AM05 gives a tin atom occupying an antimony lattice site (Sn_Sb) in ScSbO4 in I4_1md, tetragonal (1 out of 4) (remark: doubtful: the moment doesn't fit the electron count, so bands are partly filled on this k-mesh) a net spin moment of the cell of 0.574 μB and a largest spin moment on one atom of 0.108 μB.

PBEsol predicts that Fe6GaGe in P-6m2, hexagonal has a lattice constant a of 5.076 Å and a lattice constant c of 4.125 Å.

PBEsol predicts that Ca6MgGa in C2/m has a lattice constant a of 7.561 Å, a lattice constant b of 7.565 Å and a lattice constant c of 10.06 Å.

rSCAN gives a neutral Al vacancy (3-fold site) in NiAg2Al3 in P-6m2 (24-atom cell, from the pure elements) (remark: doubtful: it includes the strain energy of another functional's geometry) a formation energy of 1.60 eV.

r²SCAN gives a neutral niobium vacancy (V_Nb) in NbMoO4 in I-4m2, tetragonal (30-atom supercell, referenced to the pure elements) a formation energy of 3.76 eV.

r²SCAN predicts that Mg2Cd4S4TeSe in Cm, monoclinic has a mean electron effective mass of 0.18 m_e.

r²SCAN predicts that a (11-20)-oriented surface of Cd2HgS3 in P3m1, trigonal (8.3 Å thin film) has an ionization energy of 6.08 eV.

r²SCAN predicts that a platinum atom occupying a rhodium lattice site (Pt_Rh) (next to 6 Rh and 6 Sn) in Rh5Sn3 in Cmmm, orthorhombic (1 out of 20) has a lattice constant a of 7.361 Å, a lattice constant b of 8.410 Å, a lattice constant c of 4.143 Å, a mean distance from the doped site to its 12 nearest neighbours of 2.863 Å and a change in volume per atom of 0.380 %.